Sc7AlN8 (#47), V_Sc^{×} (site 4 of 4), 32-atom supercell, elemental reference states / GGA-PBEsol / formation energy: 9.4 eV
ScAlN2 (#6), V_Al^{×} (site 1 of 4), 32-atom supercell, elemental reference states / GGA-PBEsol / formation energy: 8.9 eV
TaNbCo5Ni (P4/mmm), neutral Ni vacancy, 32-atom cell, from the pure elements / r²SCAN / formation energy: 2.2 eV
Hf2Sn2S7Se (P3m1), neutral Hf vacancy (site 1 of 2), 36-atom cell, from the pure elements / HSE06+D3(BJ) (remark: doubtful: it includes the strain energy of another functional's geometry) / formation energy: 7.8 eV
GaBAs2 (I-42d), neutral Ga interstitial, 64-atom cell, from the pure elements / SevenNet-l3i5 (machine-learned potential) / formation energy: 2.4 eV
MgHgZn3Te5 (#8), V_Zn^{×} (site 2 of 3), 30-atom supercell, elemental reference states / vdW-DF-cx (remark: doubtful: it includes the strain energy of another functional's geometry) / formation energy: 2.1 eV
NbW5Mo2 (#139), Nb_Mo^{×}, 32-atom supercell, elemental reference states / MACE-MPA-0 (machine-learned potential) / formation energy: -0.2 eV
MgZn7O8 (#8), V_Zn^{×} (site 3 of 7), 32-atom supercell, elemental reference states / GGA-PBEsol / formation energy: 5.6 eV
In2Ga2Se5Te (#1), In_i^{×}, 30-atom supercell, elemental reference states / PET-MAD-S 1.6+D3(BJ) (machine-learned potential) / formation energy: 0.6 eV
WMo3Se6Te2 (P-6m2), neutral Se vacancy (site 3 of 3), 36-atom cell, from the pure elements / HSE06 (remark: doubtful: it includes the strain energy of another functional's geometry) / formation energy: 3.3 eV
LiTiNO (Pmmn), neutral O vacancy, 32-atom cell, from the pure elements / SevenNet-0+D3(BJ) (machine-learned potential) / formation energy: 5.7 eV
YRh2PdGa4 (#166), V_Pd^{×}, 32-atom supercell, elemental reference states / HSE06 (remark: doubtful: it includes the strain energy of another functional's geometry) / formation energy: 1.3 eV
Mg2Ni3In (P63/mmc), neutral In vacancy, 36-atom cell, from the pure elements / r²SCAN / formation energy: 2.1 eV
Y4Ag (#139), Ag_i^{×}, 25-atom host supercell, Ag-rich regime / WC (remark: doubtful: it includes the strain energy of another functional's geometry) / formation energy: 0.2 eV
V15Ru (#221), v_V^{×} (site 2 of 4), 32-atom host supercell, Ru-rich regime / r²SCAN / formation energy: 2.2 eV
CuMnZrS4 (Imma), neutral Mn-on-Zr antisite, 28-atom cell, from the pure elements / r²SCAN / formation energy: 3.0 eV
LaGaSe2 (#31), V_La^{×}, 32-atom supercell, elemental reference states / r2SCAN+D3(BJ) / formation energy: 6.6 eV
Ag9BS6 (#1), V_S^{×} (site 6 of 6), 32-atom supercell, elemental reference states / GGA-PBEsol / formation energy: 0.9 eV
La3Si2N3O4 (#119), V_La^{×} (12-fold site), 60-atom supercell, elemental reference states / GGA-PBEsol / formation energy: 8.5 eV
VW (Fd-3m), neutral V-on-W antisite, 32-atom cell, V-rich / r²SCAN / formation energy: 0.1 eV
MgScNb2N4 (P2/m), neutral Sc vacancy, 32-atom cell, from the pure elements / SevenNet-0 (machine-learned potential) / formation energy: 4.2 eV
Ge6SiC (#160), V_Si^{×}, 32-atom supercell, elemental reference states / GGA-PBEsol / formation energy: 2.9 eV
WCoGe2Si2 (#123), W_Ge^{×}, 24-atom supercell, elemental reference states / r2SCAN+SOC (remark: doubtful: it includes the strain energy of another functional's geometry) / formation energy: 1.2 eV
OsCd2C6N6 (#162), V_N^{×}, 30-atom supercell, elemental reference states / r²SCAN / formation energy: 4.6 eV